Calculated properties

RbCsMgBr₃Cl (Imm2, orthorhombic) / r²SCAN / average ε_∞: 2.736 / zero-frequency electronic refractive index (directional average): 1.654
AlB₂N₂P (I4̄m2, tetragonal) / GGA-PBEsol (remark: doubtful) / average ε_∞: 7.411 / zero-frequency electronic refractive index (directional average): 2.722
ordered Cs₀.₅K₀.₅O (C2/c, monoclinic) / r²SCAN / average ε_∞: 2.782 / zero-frequency electronic refractive index (directional average): 1.668
ordered In₀.₄Al₀.₆As₀.₈P₀.₂ (R3m, rhombohedral) / GGA-PBEsol (remark: doubtful) / average ε_∞: 10.88 / isotropic average of the lattice thermal conductivity tensor at 300 K: 17.33 W m-1 K-1 / in-plane (⊥ c) lattice thermal conductivity at 300 K: 20.68 W m-1 K-1 / lattice thermal conductivity κ_L along c at 300 K: 10.61 W m-1 K-1 / isotropic average of the lattice thermal conductivity tensor at 300 K in the absence of isotopic disorder: 17.34 W m-1 K-1 / zero-frequency electronic refractive index (directional average): 3.298
Mg₂SbAsO₆ (Cmcm, orthorhombic) / r²SCAN / average ε_∞: 3.314 / zero-frequency electronic refractive index (directional average): 1.821
Al₄SiO₈ (C2/m, monoclinic) / r²SCAN / average ε_∞: 2.907 / zero-frequency electronic refractive index (directional average): 1.705 [experiment: Al4SiO8 (2:1 mullite, Pbam): refractive index 1.66 (approximate average index)]
ordered In₀.₅Ga₀.₅SbO₄ (P1̄, triclinic) / GAM (remark: doubtful) / average ε_∞: 4.304 / zero-frequency electronic refractive index (directional average): 2.075
SrCaZrPbO₆ (R3, rhombohedral) / r²SCAN / average ε_∞: 4.544 / zero-frequency electronic refractive index (directional average): 2.132 / optical anisotropy Δn (n_e − n_o): -0.042